formula & space group & system & method & remark & ⁶⁷Zn isotropic hyperfine interaction A$_{iso}$ [MHz] & axial hyperfine parameter b(⁶⁷Zn) (where A∥ = a + 2b) [MHz] \\
\hline
wurtzite ZnO & P63mc & Cu on Zn's site next to a vacancy of Zn, charge -2, spin 1/2, about Cs symmetry, nucleus: Zn with 4 O at 1.95 to 1.98 Å, 3.23 Å from the atom with the most spin, mean of 2 alike & PBEsol on HSE06 geometries & the isotropic part lacks core polarization & -1.02 & 0.09 \\